Task: estimate the revTPSS result for Sn substituting for Nb in high-temperature tetragonal NbPO₅ (1 of 4 replaced) (remark: doubtful: it includes the strain energy of another functional's geometry).
Answer: substitution energy 6.21 eV

Q: What does r2SCAN+rVV10 give for Cd substituting for Mg in Mg₂Au₉Ag (space group P4/mmm) (1 of 4 replaced)?
A: The substitution energy is 0.93 eV.

Task: estimate the hybrid DFT (HSE06) result for P substituting for Te (4-fold site) in Pt₄AgTe₈ (space group I-4m2) (1 of 16 replaced) (remark: doubtful: it includes the strain energy of another functional's geometry).
Answer: substitution energy 0.17 eV

Task: estimate the PET-OMat-S (machine-learned potential) result for Ga substituting for Pb in Ca5Pb3 (space group P63/mcm) (1 in 12).
Answer: substitution energy 0.60 eV

Q: What does r2SCAN+D3(BJ) give for As substituting for Te (site 2 of 7) in Cd₂Hg₂Zn₃Te₇ (space group Cm) (1 of 21 replaced) (remark: doubtful: it includes the strain energy of another functional's geometry)?
A: The substitution energy is 1.18 eV.

Q: What does GAM give for W substituting for Mo (site 2 of 2) in Mo2Ir5Pt (space group Amm2) (1 in 8) (remark: doubtful: it includes the strain energy of another functional's geometry)?
A: The substitution energy is -0.02 eV.

Q: What does DFT-LDA give for Na substituting for Bi in rhombohedral Bi2Te3 (space group R-3m) (1 in 14) (remark: doubtful: it includes the strain energy of another functional's geometry)?
A: The substitution energy is -0.21 eV.

Task: estimate the DFT (PBEsol) result for Ta substituting for Sr in Sr₂SnO₄ (space group Cmce) (1 of 8 replaced).
Answer: substitution energy 2.36 eV

Q: What does hybrid DFT (HSE06) give for Li substituting for Mg (4-fold site) in beta′-Mg₉Si₅ (1 of 18 replaced)?
A: The substitution energy is 0.12 eV.

Q: What does rMS-RPBEl give for Cd substituting for Ga in Ti₄GaSiC₂ (space group P-6m2) (1 of 4 replaced) (remark: doubtful: it includes the strain energy of another functional's geometry)?
A: The substitution energy is 1.14 eV.

Q: What does hybrid DFT (HSE06) give for Cd substituting for Mg (next to 3 Ag, 4 Au, 6 Mg and 1 Rh) in Mg4RhAu2Ag (space group R-3m) (1 in 16)?
A: The substitution energy is 0.53 eV.

Task: estimate the hybrid DFT (HSE06) result for Zn substituting for Al (site 1 of 3) in GaAl₃Sb₄ (space group Cc) (1 of 12 replaced) (remark: doubtful: the cell isn't fully relaxed).
Answer: substitution energy 0.90 eV